At the r²SCAN level, Al at the Σ11 (113)[1-10] symmetric tilt grain boundary in bcc Mo (substituting on the most open Mo site, one solute atom per 0.99 nm²) (remark: this method missed its lab check) shows a segregation energy from a substitutional site in bulk Mo (negative if bound) of -0.17 eV.